{"compound": "low-density a-InGaZnO4 (ρ = 5.24 g/cm³)", "system": "O atom (neighbours Ga at 1.83 Å (which has 4 O), Zn at 1.99 Å (4 O), In at 2.04 Å (5 O)), quenched structure 7 without defects, reorganized into a lower-energy form, spectrum broadened by 1 eV, energy scale aligned using the measured ZnO peak", "method": "r²SCAN with half a core hole", "remark": "such values missed their lab check; a learned potential made the glass", "photon energy at which the O K-edge absorption cross section first reaches 0.25 Mb [eV]": 531.50, "intensity-weighted mean energy of the O K-edge absorption (528–548 eV) [eV]": 538.81, "1st peak energy in O K-XANES (of 3 peaks) [eV]": 535.1, "O K-edge absorption peak energy (2nd of 3 peaks) [eV]": 538.2, "position of the 3rd of 3 oxygen K-edge X-ray absorption peaks [eV]": 540.8}